First-principles data

SiOCH, modeled as methylated amorphous SiO2 with 2.8 Si-CH3 and 1.4 OH per nm², bis(ethylcyclopentadienyl)ruthenium adsorbed on a full inhibitor layer of 1,3-dimethylimidazol-2-ylidene (bound by IMe + H* → C5H9N2*; 0.7 per nm²), cell footprint 1.45 nm² by transition-state theory on ωB97M-V//r2SCAN+rVV10 (remark: not checked against measurements; one patch of a glass that a learned potential made; the slab may have a lower form; with estimated vibrations) => activation energy for molecular desorption from the Arrhenius equation at 250 °C 0.86 eV, log10 of the rate coefficient for molecular desorption in s⁻¹ at 150 °C 8.0, log10 of the rate coefficient for molecular desorption in s⁻¹ at 250 °C 9.9, log10 of the rate coefficient for molecular desorption in s⁻¹ at 350 °C 11.3
bare (0001) face of ruthenium, MoO2Cl2 adsorbed on a full inhibitor layer of acetylacetone (enol) (bound by Hacac → C5H7O2* + ½ H2; 2.5 per nm²), less one molecule per cell,, cell footprint 1.57 nm² by transition-state theory on r2SCAN+rVV10 (remark: not checked against measurements; with estimated vibrations) => activation energy for molecular desorption from the Arrhenius equation at 400 °C 2.62 eV, log10 of the prefactor of molecular desorption in s⁻¹ at 400 °C 17.4, log10 of the rate coefficient for molecular desorption in s⁻¹ at 250 °C -7.9, log10 of the rate coefficient for molecular desorption in s⁻¹ at 400 °C -2.2, log10 of the rate coefficient for molecular desorption in s⁻¹ at 550 °C 1.3
bare (110) face of tungsten, methanethiol adsorbed, cell footprint 1.13 nm² by transition-state theory on r2SCAN+rVV10 => activation energy for molecular desorption from the Arrhenius equation at 250 °C 1.80 eV, log10 of the prefactor of molecular desorption in s⁻¹ at 250 °C 17.4, log10 of the rate coefficient for molecular desorption in s⁻¹ at 150 °C -4.1, log10 of the rate coefficient for molecular desorption in s⁻¹ at 250 °C 0.1, log10 of the rate coefficient for molecular desorption in s⁻¹ at 350 °C 2.8, log10 of the rate coefficient for molecular desorption in s⁻¹ at 450 °C 4.8
amorphous Si3N4 with 4.3 NH2 and 4.3 NH per nm², trimethoxy(propyl)silane adsorbed, 1.16 nm² cell by transition-state theory on rev-vdW-DF2//r2SCAN+rVV10 (remark: not checked against measurements; one patch of a glass that a learned potential made; the slab has a lower form) => activation energy for molecular desorption from the Arrhenius equation at 250 °C 0.69 eV, log10 of the rate coefficient for molecular desorption in s⁻¹ at 150 °C 11.3, log10 of the rate coefficient for molecular desorption in s⁻¹ at 250 °C 12.9
bare (110) face of molybdenum, MoO2Cl2 adsorbed on a full inhibitor layer of 1,2,4-triazole (bound by triazole → C2H3N3*; 2.6 per nm²), cell footprint 1.54 nm² by transition-state theory on optB88-vdW//r2SCAN+rVV10 (remark: not checked against measurements; with estimated vibrations) => activation energy for molecular desorption from the Arrhenius equation at 400 °C 2.45 eV, log10 of the rate coefficient for molecular desorption in s⁻¹ at 250 °C -5.5, log10 of the rate coefficient for molecular desorption in s⁻¹ at 400 °C -0.2, log10 of the rate coefficient for molecular desorption in s⁻¹ at 550 °C 3.2
a-HfO2 slab with 6.7 surface OH per nm², HfI4 adsorbed on a full inhibitor layer of butanethiol (bound by BuSH + OH* → C4H9S* + H2O; 3.3 per nm²), less one molecule per cell,, cell footprint 1.19 nm² by transition-state theory on r2SCAN+rVV10 (remark: not checked against measurements; one patch of a glass that a learned potential made; with estimated vibrations) => activation energy for molecular desorption from the Arrhenius equation at 250 °C 1.60 eV, log10 of the prefactor of molecular desorption in s⁻¹ at 250 °C 18.9, log10 of the rate coefficient for molecular desorption in s⁻¹ at 150 °C -0.2, log10 of the rate coefficient for molecular desorption in s⁻¹ at 250 °C 3.5, log10 of the rate coefficient for molecular desorption in s⁻¹ at 350 °C 5.9
a-Al2O3 slab with 7.2 surface OH per nm², bis(ethylbenzene)molybdenum adsorbed on a full inhibitor layer of aniline (bound by aniline + OH* → C6H6N* + H2O; 4.5 per nm²), cell footprint 1.11 nm² by transition-state theory on HSE06-D3(BJ)//r2SCAN+rVV10 (remark: not checked against measurements; crowded by its periodic images; one patch of a glass that a learned potential made; the slab has a lower form; with estimated vibrations) => activation energy for molecular desorption from the Arrhenius equation at 250 °C 0.70 eV, log10 of the rate coefficient for molecular desorption in s⁻¹ at 150 °C 10.0, log10 of the rate coefficient for molecular desorption in s⁻¹ at 250 °C 11.7, log10 of the rate coefficient for molecular desorption in s⁻¹ at 350 °C 12.7
clean (100)-oriented TiN surface, RuO4 adsorbed on a full inhibitor layer of pyridine (bound by pyridine → C5H4N* + ½ H2; 4.5 per nm²), cell footprint 1.78 nm² by transition-state theory on rev-vdW-DF2//r2SCAN+rVV10 (remark: not checked against measurements; its electronic state is in doubt; the adsorbed precursor is ionized, so this holds only at about one per cell; with estimated vibrations) => activation energy for molecular desorption from the Arrhenius equation at 250 °C 1.25 eV, log10 of the rate coefficient for molecular desorption in s⁻¹ at 150 °C 0.4, log10 of the rate coefficient for molecular desorption in s⁻¹ at 250 °C 3.3, log10 of the rate coefficient for molecular desorption in s⁻¹ at 350 °C 5.2